Calculated properties

atomic P adlayer on Al/Ru-terminated RuAl(110), 1.01 nm² of surface per periodic cell
functional: r²SCAN+rVV10//rev-vdW-DF2
remark: not checked against measurements; the slab's lower magnetic state isn't used
mean reaction energy per adsorbate for forming the adlayer from PH$_3$(g) and H$_2$(g), at 1.0 nm⁻²: -2.21 eV
mean reaction energy per adsorbate for forming the adlayer from PH$_3$(g) and H$_2$(g), at 3.9 nm⁻²: -2.22 eV
mean reaction energy per adsorbate for forming the adlayer from PH$_3$(g) and H$_2$(g), at 5.9 nm⁻²: -1.84 eV
mean reaction energy per adsorbate for forming the adlayer from PH$_3$(g) and H$_2$(g), at 7.9 nm⁻²: -1.62 eV
mean reaction energy per adsorbate for forming the adlayer from PH$_3$(g) and H$_2$(g), at 9.9 nm⁻²: -1.48 eV
mean reaction energy per adsorbate for forming the adlayer from PH$_3$(g) and H$_2$(g), at 11.8 nm⁻²: -1.31 eV

an adlayer of atomic N on Al-terminated Ni2Al3(10-11), 1.21 nm² cell
functional: rev-vdW-DF2
remark: not checked against measurements; the surface itself rearranges
adlayer formation energy per adsorbate at 10.8/nm², with gas-phase N$_2$ as the reference state: -1.46 eV

atomic-I-covered Al-terminated D023-ZrAl$_3$(110) surface, 1.47 nm² of surface per periodic cell
functional: rev-vdW-DF2
remark: not checked against measurements; the surface itself rearranges
adlayer formation energy per adsorbate at 6.1/nm², with gas-phase I2 as the reference state: -1.64 eV
adlayer formation energy per adsorbate at 6.8/nm², with gas-phase I2 as the reference state: -1.55 eV